Formula	Space group	Case	Functional	Remark	Formation energy E_f [eV]
YGe2SbTe5	P3m1	neutral Te vacancy (next to 3 Ge and 3 Sb), 36-atom cell, from the pure elements	LDA	doubtful: it includes the strain energy of another functional's geometry	2.5
Nb6BC3	C2	neutral B-on-C antisite (next to 1 C and 8 Nb), 30-atom cell, from the pure elements	MACE-MPA-0 (machine-learned potential)	-	-0.4
Al2Cu	P-3m1	neutral Al vacancy, 27-atom cell, Cu-rich	r2SCAN	doubtful	1.1
calcite-type InBO3	-	neutral indium-site vacancy (VIn), 40-atom cell, from the pure elements	SevenNet-0 (machine-learned potential)	-	8.9